| Formula | Space group | System | Theory | Remark | Result |
|---|---|---|---|---|---|
| MgAg2 | Immm | -0.75% uniaxial strain along [001] | PET-MAD-S 1.6 (machine-learned potential) | - | energy difference ΔE with respect to the unstrained lattice 0.130 meV/atom; σ_uniaxial (tensile > 0) -0.341 GPa |
| cubic double perovskite BYNO | - | +1% biaxial strain in the (111) plane | PET-OMAD-S (machine-learned potential) | - | energy difference ΔE with respect to the unstrained lattice 2.124 meV/atom; avg. in-plane stress (+ = tension) 2.288 GPa |
| W4Se7Te | P3m1 | -1.2% biaxial strain in the (0001) plane | PET-MAD-S 1.6+D3(BJ) (machine-learned potential) | - | energy difference ΔE with respect to the unstrained lattice 4.214 meV/atom; avg. in-plane stress (+ = tension) -2.689 GPa |
| ScGaAl2N4 | Cm | +1.6% biaxial strain in the (010) plane | PBEsol | - | energy difference ΔE with respect to the unstrained lattice 6.100 meV/atom; avg. in-plane stress (+ = tension) 5.192 GPa |
| WSeTe | P63mc | +0.75% biaxial strain in the (0001) plane | PBE+D3(BJ) | - | energy difference ΔE with respect to the unstrained lattice 1.468 meV/atom; avg. in-plane stress (+ = tension) 1.413 GPa |
| aluminium phosphate | P2_1 | -3% biaxial strain in the (010) plane | LDA | - | energy difference ΔE with respect to the unstrained lattice 4.785 meV/atom; avg. in-plane stress (+ = tension) -1.950 GPa |
| Cd3B2Sn3C2 | P-6m2 | +1.6% biaxial strain in the (0001) plane, other dimensions held | SevenNet-l3i5 (machine-learned potential) | - | energy difference ΔE with respect to the unstrained lattice 5.585 meV/atom; avg. in-plane stress (+ = tension) 2.985 GPa |
| KLaCrO3 | C2 | +2.4% biaxial strain in the (001) plane, other dimensions held | CHGNet 0.3.0 (machine-learned potential) | - | energy difference ΔE with respect to the unstrained lattice 10.23 meV/atom; avg. in-plane stress (+ = tension) 4.203 GPa |
| wurtzite CdS | P63mc | -0.8% uniaxial strain along [11-20] | Stillinger-Weber (force field) | - | energy difference ΔE with respect to the unstrained lattice 0.525 meV/atom; σ_uniaxial (tensile > 0) -0.851 GPa |
| Mg4Zn3O7 | R-3m | -1.5% uniaxial strain along [1-100] | rigid-ion Morse (force field) | - | energy difference ΔE with respect to the unstrained lattice 1.804 meV/atom; σ_uniaxial (tensile > 0) -4.149 GPa |
| wurtzite mercury telluride | - | +2.4% biaxial strain in the (11-20) plane | BLYP | - | energy difference ΔE with respect to the unstrained lattice 7.005 meV/atom; avg. in-plane stress (+ = tension) 1.151 GPa |
| BiSbTe3 | - | sheet, +0.8% biaxial strain in its plane | MACE-MPA-0 (machine-learned potential) | - | energy difference ΔE with respect to the unstrained lattice 0.847 meV/atom; average in-plane stress (tensile positive) 0.503 N/m |
| HgZnSe2 | P3m1 | +1% uniaxial strain along [0001] | PBE | - | energy difference ΔE with respect to the unstrained lattice 0.554 meV/atom; σ_uniaxial (tensile > 0) 0.647 GPa |
| FeCo7 | P-6m2 | -0.8% biaxial strain in the (0001) plane | MEAM (force field) | - | energy difference ΔE with respect to the unstrained lattice 1.781 meV/atom; avg. in-plane stress (+ = tension) -3.241 GPa |
| 3C-SiC | F-43m | +1.2% uniaxial strain along [001] | EDIP (force field) | - | energy difference ΔE with respect to the unstrained lattice 1.489 meV/atom; σ_uniaxial (tensile > 0) 3.827 GPa |
| Ga3Al2Sb3Bi2 | R3m | +2% biaxial strain in the (0001) plane, other dimensions held | PET-OMat-S (machine-learned potential) | - | energy difference ΔE with respect to the unstrained lattice 7.707 meV/atom; avg. in-plane stress (+ = tension) 1.858 GPa |
| Sc3Al2N5 | R-3m | -1.5% biaxial strain in the (0001) plane | PBE | - | energy difference ΔE with respect to the unstrained lattice 7.844 meV/atom; avg. in-plane stress (+ = tension) -8.342 GPa |
| Hf2W2N5 | C2/m | +1.5% biaxial strain in the (001) plane | PET-OMat-S (machine-learned potential) | - | energy difference ΔE with respect to the unstrained lattice 7.014 meV/atom; avg. in-plane stress (+ = tension) 6.459 GPa |
| monoclinic ZrO2 | P21/c | -2% uniaxial strain along [001] | rigid-ion Morse (force field) | - | energy difference ΔE with respect to the unstrained lattice 2.846 meV/atom; σ_uniaxial (tensile > 0) -4.095 GPa |
| PtPdSe4 | P21/c | +1% biaxial strain in the (001) plane | rev-vdW-DF2 | doubtful | energy difference ΔE with respect to the unstrained lattice 1.881 meV/atom |
| GaBP2 | P-4m2 | -1% biaxial strain in the (001) plane | PET-MAD-S 1.6 (machine-learned potential) | - | energy difference ΔE with respect to the unstrained lattice 2.239 meV/atom; avg. in-plane stress (+ = tension) -2.337 GPa |
| Mg2SnSiO6 | R3 | +3% uniaxial strain along [0001], other dimensions held | MACE-MPA-0 (machine-learned potential) | - | energy difference ΔE with respect to the unstrained lattice 6.768 meV/atom; σ_uniaxial (tensile > 0) 6.729 GPa |
| MgCo6Si4Ge2 | P3m1 | +2% biaxial strain in the (0001) plane, other dimensions held | SevenNet-l3i5 (machine-learned potential) | - | energy difference ΔE with respect to the unstrained lattice 11.03 meV/atom; avg. in-plane stress (+ = tension) 6.777 GPa |
| Cu3Ni3In2Sb2 | Pmm2 | -3.6% biaxial strain in the (001) plane, other dimensions held | PBEsol | - | energy difference ΔE with respect to the unstrained lattice 38.17 meV/atom; avg. in-plane stress (+ = tension) -11.46 GPa |
| high quartz (silica) | - | +2.4% biaxial strain in the (10-10) plane, other dimensions held | PBEsol | - | energy difference ΔE with respect to the unstrained lattice 14.40 meV/atom; avg. in-plane stress (+ = tension) 7.053 GPa |
| Na3Cl2Br | I4/mmm | +3% biaxial strain in the (110) plane, other dimensions held | PW91 | - | energy difference ΔE with respect to the unstrained lattice 6.463 meV/atom; avg. in-plane stress (+ = tension) 1.285 GPa |
| SnHgSeTe | Pmm2 | -2% uniaxial strain along [001] | MACE-MPA-0 (machine-learned potential) | - | energy difference ΔE with respect to the unstrained lattice 0.581 meV/atom; σ_uniaxial (tensile > 0) -0.303 GPa |
| Al4PAs2Sb | Pm | -2.25% biaxial strain in the (010) plane | GFN1-xTB (tight binding) | - | energy difference ΔE with respect to the unstrained lattice 7.440 meV/atom; avg. in-plane stress (+ = tension) -2.077 GPa |
| zinc oxide | P4/mmm | -2% biaxial strain in the (001) plane | LDA+U | - | energy difference ΔE with respect to the unstrained lattice 23.38 meV/atom; avg. in-plane stress (+ = tension) -13.34 GPa |
| TaNbC | P-3m1 | +0.75% biaxial strain in the (11-20) plane | LDA | - | energy difference ΔE with respect to the unstrained lattice 2.305 meV/atom; avg. in-plane stress (+ = tension) 3.779 GPa |
| MoSSe | P3m1 | -1.5% biaxial strain in the (0001) plane | GFN1-xTB (tight binding) | doubtful: it relaxed to a cell whose proportions differ from the given one's by over 8% | energy difference ΔE with respect to the unstrained lattice 4.630 meV/atom; avg. in-plane stress (+ = tension) -2.644 GPa |
| FeAsS | P21/c | +4.5% shear strain between [100] and [010] | PBEsol | - | energy difference ΔE with respect to the unstrained lattice 12.40 meV/atom; shear stress 6.336 GPa |